crystal & space group & method & calculated E$_{g}$ [eV] \\
\hline
LiFe(HPO$_{3}$)$_{2}$ & I$\bar{4}$2d & DFT-HSE06 & 4.13 \\
Mg$_{3}$WN$_{4}$ & Pmn2$_{1}$ & DFT-HSE06 & 4.83 \\